Calculated properties

With HSE06+TS, we obtain for monoclinic TeBr (C2/m) (scheme: MBD, parts: chains) a binding energy of chains in HSE06+TS of 137 meV/Å.